HfZrN (space group Pmn21) was studied in DFT-PBEsol, where its N(E_F) equals 0.474 states/eV per atom.
Within DFT-PBEsol, HfCoPdSi2 (space group I-4m2) is found to have a N(E_F) of 0.580 states/eV per atom.
Within DFT-PBE, FePdAgIn (space group F-43m) (at 4 GPa) is found to have a N(E_F) of 0.630 states/eV per atom, an average v_F of 4.300 10⁵ m/s, a spin polarization near E_F of -49.99 % and a maximum local spin moment of 2.966 μB.
theta-tantalum nitride (space group P-6m2) was studied in revTPSS, where its N(E_F) equals 0.032 states/eV per atom.